Simulation summary

Within r²SCAN molecular dynamics, the recoil ejection of AlCl2 from the surface of restructured form of amorphous Al$_2$O$_3$ with OH, subsequently with OH swapped for Cl at 5.4/nm² (kick along the outward normal to the group AlCl2 as a whole, which has 2 Al-O bonds to the surface and whose Al lies 1.77 Å below the highest atom, 1.11 nm² cell at 0 K, one trajectory after a recoil of 23.68 eV) (remark: a learned potential made the glass) is found to have a kinetic energy of the AlCl$_2$ centre-of-mass motion normal to the surface after 7.9 fs of 22.38 eV, a kinetic energy of the AlCl$_2$ centre-of-mass motion normal to the surface after 15.9 fs of 20.18 eV, a kinetic energy of the AlCl$_2$ centre-of-mass motion normal to the surface after 24.04 fs of 18.16 eV, a kinetic energy of the AlCl$_2$ centre-of-mass motion normal to the surface after 32.35 fs of 16.45 eV, a kinetic energy of the AlCl$_2$ centre-of-mass motion normal to the surface after 40.85 fs of 14.90 eV and a kinetic energy of the AlCl$_2$ centre-of-mass motion normal to the surface after 51.08 fs of 13.14 eV.